Computed values

1. (0001) face of beta-Si3N4 bearing 6.0 NH2 and 6.0 NH species per square nanometre, O atom (in a molecule with no bond to the surface; bonded to C; accepting an H bond from N) of intact adsorbed tBuCOOH, coverage 0.67 per nm²: HSE06 ΔSCF on r2SCAN+rVV10 geometries (remark: not checked against measurements) core-level O 1s binding-energy shift (relative to O bonded to C in gaseous tBuCOOH) -2.23 eV
2. gas-phase silyl group transfer between ZrCl4 and Si2Cl6 producing Zr(SiCl3)Cl3 and SiCl4: ωB97X-D3(BJ) (remark: an atom bridges the metal and another atom in the product) Zr-Si bond length in the first product (bond formed by the reaction) 2.64 Å, Mayer bond order between the newly bonded Zr and Si atoms in the first product 0.79, net atomic charge of Zr in the first product by Hirshfeld partitioning 0.50 e
3. OsAl (space group Pm-3m, cubic), freestanding (110) thin film (t = 1.06 nm), 5 atomic layers, 300 K, current along [001]: r²SCAN (remark: not checked against measurements) ballistic conductance per unit width at E − EF = -0.2 eV 15.3 G₀/nm, ballistic conductance per unit width at E − EF = -0.1 eV 15.3 G₀/nm, ballistic conductance per unit width at E − EF = +0.1 eV 14.7 G₀/nm, ballistic conductance per unit width at E − EF = +0.2 eV 13.7 G₀/nm
4. clean (0001) surface of ruthenium, band of the C-H stretch of CH3 bonded to N (the lower in wavenumber of 2 such; 2 modes per cell) at the reacting site before the step NMe2* → MeN=CH2* + H* (earlier: NMe2 is adsorbed alone), 1.0 nm² cell: rev-vdW-DF2 average bond length for the stretching mode 1.121 Å
5. amorphous InGaZnO4, O atom (bonded to 2 In, 1 Ga and 1 Zn; 2.98 Å from the defect) at an O vacancy holding two H (charge 0; as one H on metal and a hydroxyl; the missing O was bonded to 3 In; nearest metals In at 2.0 Å, In at 2.2 Å, In at 2.3 Å, Zn at 3.0 Å and In at 3.2 Å): r²SCAN (remark: such values missed their lab check; a learned potential made the glass; includes a lasting rearrangement of the glass) C_Q (e²qQ/h) of ¹⁷O -1.60 MHz, quadrupolar asymmetry parameter ηQ 0.67
6. SiH(CH3)3* → SiH(CH3)2* + CH3* on Mo(110) precovered with 5.3 Br atoms/nm², 1.12 nm² cell: harmonic transition-state theory on optB88-vdW//rev-vdW-DF2 (remark: the same calculation in rev-vdW-DF2 missed its lab check on clean surfaces' barriers; the layer rearranges into a higher form than its reference, and a lower one may exist; only an estimate, as no saddle converged; may be too fast, as any rise to the separated fragments isn't counted) base-10 logarithm of the forward reaction rate constant in s⁻¹ at 200 °C 2.3, base-10 logarithm of the forward reaction rate constant in s⁻¹ at 300 °C 3.8, base-10 logarithm of the forward reaction rate constant in s⁻¹ at 400 °C 4.9
7. Ti2AlC (space group P63/mmc), interstitial Sn: PBEsol on r2SCAN geometries (remark: not checked against measurements; it pushes an atom of Al off its site) heat of solution of Sn from bulk tin 0.22 eV
8. Si0.5Ge0.5(100), with OH on each dimer's Si and H on its Ge, on alternate sides of the row, C atom (in C2H5Zn; bonded to 2 H, C and Zn) of reacted ZnEt2 (split into C2H5Zn (on Ge and O) and C2H5 (on Si)), coverage 0.82 per nm²: r2SCAN+rVV10 (remark: one random arrangement of the alloy; other products may be lower) interatomic distance between bonded C and H atoms 1.09 Å, d(C–C) 1.53 Å, interatomic distance between bonded C and Zn atoms 1.95 Å, z coordinate relative to the highest non-hydrogen atom of the slab without adsorbate 2.5 Å
9. monoclinic HfO2 (space group P21/c), Nb on Hf's site next to Si on Hf's site, in its lowest form at each charge: r²SCAN (remark: not checked against measurements) relaxation volume in charge state +1 with the Fermi level at the valence band maximum -4.5 Å^3, relaxation volume (charge state +1, electron reservoir at the CBM) -3.6 Å^3, biaxial strain coefficient of the formation energy ((001) plane, tensile strain positive) in charge state +1, Fermi energy at the valence-band maximum 156 meV/%, formation energy change per unit tensile strain under [100] uniaxial stress, q = +1, EF at the valence band maximum 27 meV/%
10. reaction Co(tmeda)Cl2* → Co(tmeda)Cl* + Cl* on Si-terminated CoSi2(111) precovered with 6.1 I per nm², 1.49 nm² cell, tmeda: tetramethylethylenediamine: harmonic transition-state theory on RPBE//rev-vdW-DF2 (remark: the layer rearranges into a higher form than its reference, and a lower one may exist; the search may have missed a lower arrangement of the layer; any barrier to entering the layer is left out; no saddle, and the path may rise further; may be too fast, as any rise to the separated fragments isn't counted) log10 of the reactive uptake coefficient at 300 °C, excluding site blocking by the layer -35.1
11. isolated Co(ads) on biaxially strained Au(111) (ε = −1.5%, compressive): transition-state theory on r2SCAN+rVV10 (remark: not checked against measurements; only a scale, as the barrier is under 3 kT) adatom hop rate per path along the easy diffusion direction at 100 °C 1.5e+11 s⁻¹, adatom hop rate per path along the easy diffusion direction at 250 °C 3.5e+11 s⁻¹, adatom hop rate per path along the easy diffusion direction at 400 °C 5.5e+11 s⁻¹
12. amorphous SiO2 slab bearing 4.1 OH per square nanometer of surface, band of the bend of OH bonded to Si (mixed with the Si-O stretch of OH bonded to Si; motion of the slab's own bonds; the higher in wavenumber of 2 such; one mode per cell) at the reacting site after the step O-H* + HfCl4 → O-HfCl3* + HCl, 1.5 nm² cell: rev-vdW-DF2 (remark: not checked against measurements; one small patch, and a learned potential made the glass; the product may have lower forms) IIR per cell (E ⊥ surface) 21 km/mol
13. amorphous SiOCN network in which 11% of the atoms are hydrogen (simulation cell Si40O40N18C10H14), reaction Si-O + HCl → Si-Cl + H-O of one molecule with one Si-O bond, at one 1.66 Å bond picked as typical, with the attacked Si bonded to 2 O, 1 N and 1 C, and the leaving O to 2 Si at an angle of 120° to the bond: r2SCAN+rVV10 (remark: not checked against measurements; the glass is a bond-switching model) insertion energy of the intact molecule from the gas phase to a site beside the bond in the empty glass -0.11 eV
14. yttrium and niobium co-doped HfO2, antipolar orthorhombic phase (Pbca), at 6.25% and 6.25% of cation sites, respectively, clamped to the polar phase's (001) plane at +2% biaxial strain, in its own lowest orientation, one quasi-random Hf28Y2Nb2O64 cell: DFT-LDA (remark: not checked against measurements) total energy difference with respect to the Pca2_1 ferroelectric film -24.8 meV per formula unit
15. ZrO2(-111) (monoclinic, hydroxylated, 4.5 bridging OH/nm²), loss peak (mostly the O-H stretch of hydrogen-bonded OH bonded to two Zr) in the infrared difference spectrum (after less before, reacting groups only, field normal to the surface, 20 cm-1 line width) of the step O-H* + O-HfCl3* → (O)2HfCl2* + HCl (earlier: HfCl4 binds at O-H and loses Cl as HCl), 1.3 nm² cell: r2SCAN+rVV10 (remark: not checked against measurements; the product may have lower forms) IR intensity loss per cell (equivalent single line of the same peak height) 52 km/mol
16. protolytic elimination of HCl from Ti(NH2)3Cl + NH3 to form Ti(NH2)4 in the gas phase: ωB97X-D3(BJ) ΔS of reaction at 1 bar and 298 K 3.7 J/(mol K), zero-point energy correction to the reaction enthalpy -12.9 kJ/mol
17. bare (110) facet of InP, etch step *PH2 + *PH → *P + PH3(g) (PH3 forming from PH2 and a neighbouring PH; once the site has reacted with 3 HBr), 1.47 nm² cell: ωB97M-V//r2SCAN+rVV10 (remark: not checked against measurements; a better way to the gas may need less; other bonds change too; the reference surface relaxed to a lower form) product desorption energy 1.13 eV
18. hydroxylated hexagonal La2O3(0001), with 10.0 OH per nm², C atom (in C6H17HfN2O; bonded to 3 H and N; one of 2 alike) of the adsorbed product of the step O-Hf(NEtMe)3* + H2O → O-Hf(NEtMe)2(OH)* + HNEtMe (earlier: Hf(NEtMe)4 binds at O-H and loses NEtMe as HNEtMe), coverage 0.83 per nm²: r2SCAN ΔSCF on r2SCAN+rVV10 geometries (remark: not checked against measurements; one of several forms of this termination; the surface is metastable, as it has a lower form; the product may have lower forms) initial-state term of the C 1s BE shift, ref. C bonded to 3 H and N in gaseous Hf(NEtMe)4 (average of 4 such atoms) -0.72 eV
19. gaseous MoO2Cl(OtBu), name: (tert-butoxo)chlorodioxomolybdenum: binary-encounter-Bethe (BEB) theory on G0W0 levels//ωB97X-D3(BJ) (remark: not checked against measurements) maximum total electron-impact ionization cross section 23.0 Å², E(σ_max) for electron-impact ionization 82 eV
20. wurtzite AlN, defect pair of a Ge substitutional on Al and a Ge substitutional on Al, charge +1, spin 1/2, about Cs symmetry, nucleus: N with 2 Ge at 1.82 to 2.20 Å and 2 Al at 1.87 Å, 2.2 Å from the atom with the most spin: HSE (remark: this charge is never the stable one) isotropic ¹⁴N hfcc 118 MHz, nitrogen-14 anisotropic hyperfine parameter (A∥ − a)/2 9.79 MHz, quadrupolar coupling constant CQ for nitrogen-14 1.54 MHz, electric field gradient asymmetry parameter 0.75, Voronoi spin population of the atom 0.226 electrons, atomic s spin population ρs (PAW sphere) 0.038 electrons
21. orthorhombic PbZrO3, B substitutional on Zr, with the pure elements as reservoirs: rev-vdW-DF2 with HSE06 band edges (remark: not checked against measurements) formation energy (EF = Eg/2) 4.83 eV, favored charge state for the Fermi level at the gap center -1 e
22. wurtzite GaN (space group P63mc), Al on Ga's site next to interstitial N, charge +2, C1 symmetry, local vibrational mode: the 5th highest of 8, in a phonon gap: r²SCAN kinetic energy distribution (KED) fraction for one nitrogen atom in the vicinity of the defect 0.26, fraction of the mode's kinetic energy localized on the defect's Al atom 0.20, fraction of the mode's kinetic energy localized on the defect's N atom 0.19, normalised kinetic energy distribution (KED) weight in the mode for a neighbouring N atom 1.18 Å away from the defect's N 0.17, angle between the c axis and the displacement of the defect Al atom 8 °
23. single N adatom on the Zn(0001) surface: transition-state theory on PBEsol with r2SCAN+rVV10's prefactor (remark: the same calculation in r2SCAN+rVV10 missed its lab check on barriers) adatom hop rate per path along the easy diffusion direction at 25 °C 12000 s⁻¹, adatom hop rate per path along the easy diffusion direction at 100 °C 770000 s⁻¹, adatom hop rate per path along the easy diffusion direction at 250 °C 9.5e+07 s⁻¹, adatom hop rate per path along the easy diffusion direction at 400 °C 1.4e+09 s⁻¹
24. metathesis reaction W(CH3)3Br2 + Al(CH3)3 → W(CH3)4Br + Al(CH3)2Br in the gas phase: r2SCAN-D4//ωB97X-D3(BJ) (remark: not checked against measurements; strong spin-orbit coupling is left out) enthalpy change of the reaction at 298 K -8.5 kJ/mol
25. clean Cu(111) surface after addition of 1.5 H/nm², recoil ejection of Cu from the surface, kick along the outward normal to the Cu atom, which has 9 Cu-Cu and 1 Cu-H bonds to the surface and lies 0.96 Å below the highest atom, 0.66 nm² cell at 0 K, one trajectory after a recoil of 4.851 eV: r2SCAN molecular dynamics increase in potential energy at t = 145.99 fs 4.21 eV, increase in potential energy at t = 192.19 fs 4.34 eV
26. NO on the fully Si–Cl terminated Si(111) surface, coverage 0.87 per nm², intact: rev-vdW-DF2//r2SCAN+rVV10 (remark: not checked against measurements; the gap nearly closes, so it's sensitive to the cell and method; at best metastable, as a reacted form is lower in r2SCAN+rVV10) Ead (negative values indicate attraction to the surface) -0.10 eV
27. IrI(CO)3···AlClI2 product complex formed by gas-phase ligand exchange between IrCl(CO)3 and AlI3, singlet: ωB97M-V//ωB97X-D3(BJ) (remark: not checked against measurements) ΔH(298 K) relative to separated reactants -127.6 kJ/mol
28. amorphous In-Ga-Zn-O (In:Ga:Zn = 1:4:1), Ga atom (bonded to 4 O; 3.32 Å from the defect) at an O vacancy (charge 0; the missing O was bonded to 2 Ga and 1 Zn; nearest metals Zn at 1.3 Å, Ga at 1.5 Å, Ga at 2.9 Å, Ga at 3.2 Å and Ga at 3.3 Å): r²SCAN (remark: such values missed their lab check; a learned potential made the glass) C_Q(⁷¹Ga) -22.1 MHz, quadrupolar asymmetry parameter ηQ 0.82
29. bare W(110), surface W atom (bonded to 10 W, and to Cl of the adsorbate; level with the adsorbate-free surface's top heavy atom; one of 6 alike) beside reacted PCl3 (split into P (on W) and 3 × Cl (on W)), coverage 0.88 per nm²: r2SCAN on r2SCAN+rVV10 geometries (remark: other products may be lower) ground-state Bader charge of W 0.20 e, Bader charge on W in the core-hole state, including the charge of the hole -0.38 e, initial-state W 4f7/2 CLS range over like atoms (max − min) 0.10 eV
30. reaction Ru(EtCp)2* → Ru(EtCp)* + (EtCp)* on Al-terminated RuAl(100) precovered with 1.2 (EtCp) per nm², 1.61 nm² cell: r2SCAN+rVV10//rev-vdW-DF2 (remark: the same calculation in rev-vdW-DF2 missed its lab check on clean surfaces' barriers; the barrier may be too high, as the path starts above the reactants' lowest state; the layer rearranges into a higher form than its reference, and a lower one may exist; the search may have missed a lower arrangement of the layer; the saddle is mainly another motion than the bond's breaking) activation energy from the adsorbed reactant 3.08 eV, saddle-point energy with respect to the gaseous reactant 2.36 eV
31. vapor-phase Cr(CO)5(PF3) splitting into neutral Cr(CO)4(PF3) and CO fragments: PBE0-D3(BJ)//ωB97X-D3(BJ) (remark: not checked against measurements) bond dissociation energy at 0 K 1.95 eV
32. GeO2 on Ge(001), Ge atom (bonded to 4 O at 1.72 to 1.74 Å; 4.9 Å into the amorphous GeO2 from the interface) in a stack: PBEsol ΔSCF on HSE06 geometries (remark: atoms' shifts narrowly missed their lab check; one small model of the interface; includes this model's interface dipole) Ge 2p BE shift (reference: mean Ge⁰ peak position inside the Ge layer) 1.99 eV, initial-state Ge 2p core-level shift with respect to the average line position in the Ge interior 0.05 eV, ΔBE(Ge 2p) from final-state screening (vs. germanium interior average) 1.94 eV